Simulation summary

Within DFT (PBEsol), a lead-for-antimony substitution in Au5Sb (gold antimonide) (R32) (1 out of 4) (remark: doubtful) is found to have a substitution energy of 0.00 eV.

A gallium-for-aluminum substitution in wurtzite AlN (P63mc) (1 out of 24) was studied in DFT (PBEsol) (remark: doubtful: it includes the strain energy of another functional's geometry), where its substitution energy equals 1.79 eV.

A cadmium-for-gallium substitution (site 3 of 3) in Ga3AlN3P (P3m1) (1 out of 12) was studied in PET-MAD-S 1.6 (machine-learned potential), where its substitution energy equals 1.63 eV.

An aluminum-for-cadmium substitution in ordered Mg0.5Cd0.5S (R-3m) (1 out of 7) was studied in DFT-LDA (remark: doubtful: it includes the strain energy of another functional's geometry), where its substitution energy equals -0.47 eV.

Within DFT (PBEsol), a nitrogen-for-oxygen substitution (site 3 of 4) in LiTi2O4 (lithium titanium oxide) (Imm2) (1 out of 20) is found to have a substitution energy of 2.63 eV.

Within DFT (PBE), an iron-for-platinum substitution in Cs2PtH6 (cesium platinum hydride) (Fm-3m) (1 out of 4) (remark: doubtful: it includes the strain energy of another functional's geometry) is found to have a substitution energy of 3.41 eV.

Within DFT (PBE), V substituting for Mo in WMoO6 (P4mm) (1 in 4) (remark: doubtful) is found to have a substitution energy of 0.62 eV.

An arsenic-for-selenium substitution in WMoS3Se (R3m) (at a (0001) biaxial strain of -1.5% (ordered structure's axes), site fraction 1/4) was studied in SevenNet-l3i5 (machine-learned potential) (remark: doubtful: it includes the strain energy of another functional's geometry), where its substitution energy equals 0.88 eV.

A germanium-for-gallium substitution in LiPdGaCl6 (lithium palladium gallium chloride) (P-31c) (1 out of 4) was studied in MACE-MPA-0 (machine-learned potential), where its substitution energy equals 1.01 eV.

A nitrogen-for-carbon substitution in 2H-SiC (P63mc) (1 out of 18) was studied in DFT (PBEsol), where its substitution energy equals 0.11 eV.

An iodine-for-tellurium substitution (site 3 of 6) in BiSb3Te6 (P1) (1 out of 18) was studied in PBE+D3(BJ), where its substitution energy equals -0.15 eV.

Within SevenNet-0 (machine-learned potential), As substituting for N in ScIn3N4 (P-43m) (1 in 16) is found to have a substitution energy of 1.46 eV.

A phosphorus-for-silicon substitution (site 3 of 3) in Si3C (Imm2) (1 out of 24) was studied in DFT (PBEsol), where its substitution energy equals 0.92 eV.

Within DFT (PBEsol), a tin-for-arsenic substitution in SrPd2As2 (strontium palladium arsenide) (I4/mmm) (1 out of 10) is found to have a substitution energy of 0.14 eV.

Within r2SCAN+D3(BJ)-ATM, Bi substituting for Zn (next to 4 S) in Zn5S3Se2 (I-4m2) (1 in 25) (remark: doubtful: it includes the strain energy of another functional's geometry) is found to have a substitution energy of 3.56 eV.

Mg substituting for Al (site 2 of 2) in InGaAl2N4 (Pm) (1 in 8) was studied in PET-OMat-S (machine-learned potential), where its substitution energy equals 1.93 eV.

An indium-for-niobium substitution in NbW3Te8 (niobium tungsten telluride) (Pm) (1 out of 4) was studied in PBE+D3(BJ), where its substitution energy equals 2.78 eV.

Within DFT (PBE), an aluminum-for-silicon substitution (site 2 of 5) in Si5CGe4 (R3m) (1 out of 15) (remark: doubtful: it includes the strain energy of another functional's geometry) is found to have a substitution energy of 0.39 eV.

Within DFT (PBE), P substituting for S in CdZnSSe (Pmm2) (1 in 8) (remark: doubtful) is found to have a substitution energy of 2.09 eV.

Within DFT (PBE), a gold-for-magnesium substitution (next to 4 In and 8 Mg) in Mg6AgIn intermetallic (P4/mmm) (1 out of 24) is found to have a substitution energy of -0.72 eV.

Cl substituting for C (next to 3 Hf and 3 Zr) in Hf2ZrC3 (P-3m1) (1 in 12) was studied in r2SCAN meta-GGA, where its substitution energy equals 0.58 eV.

An indium-for-zinc substitution (site 1 of 2) in ordered Mg0.5Zn0.5O (P3m1) (1 out of 8) was studied in RPBE (remark: doubtful: it includes the strain energy of another functional's geometry), where its substitution energy equals 1.27 eV.

A chlorine-for-oxygen substitution in Si2N2O (Cmc21) (1 out of 6) was studied in SevenNet-l3i5 (machine-learned potential), where its substitution energy equals 4.20 eV.

Sb substituting for Ge in GeSi4C5 (P3m1) (1 in 4) was studied in PET-MAD-S 1.6 (machine-learned potential), where its substitution energy equals 2.42 eV.

Within DFT (PBE), a magnesium-for-titanium substitution in ScTi3N4 (scandium titanium nitride) (Pm-3m) (1 out of 12) is found to have a substitution energy of 1.44 eV.

Within optB88-vdW, a silicon-for-aluminum substitution (site 2 of 3) in Be2Al3GaO8 (beryllium aluminum gallium oxide) (Pm) (1 out of 9) (remark: doubtful: it includes the strain energy of another functional's geometry) is found to have a substitution energy of 2.92 eV.

Ge substituting for Al (site 2 of 4) in Al4HfZrC5 (Cm) (1 in 12) was studied in DFT (PBE), where its substitution energy equals 0.62 eV.

A calcium-for-barium substitution in BaPtSi3 (barium platinum silicide) (I4mm) (1 out of 5) was studied in DFT-LDA (remark: doubtful: it includes the strain energy of another functional's geometry), where its substitution energy equals 0.01 eV.

A selenium-for-fluorine substitution in griceite (LiF) (1 out of 16) was studied in DFT (PBE) (remark: doubtful: it includes the strain energy of another functional's geometry), where its substitution energy equals 7.83 eV.

Within DFT (PBE), an aluminum-for-magnesium substitution in Mg4SnSiO8 (F-43m) (1 out of 8) is found to have a substitution energy of 1.03 eV.

Within SevenNet-l3i5 (machine-learned potential), a fluorine-for-oxygen substitution (next to 4 Mg and 2 Zn) in Mg5ZnO6 (magnesium zinc oxide) (C2/m) (1 out of 12) is found to have a substitution energy of 1.04 eV.

Within rSCAN, Ge substituting for P (site 3 of 3) in In4P3As (Pm) (1 in 12) (remark: doubtful: it includes the strain energy of another functional's geometry) is found to have a substitution energy of 1.65 eV.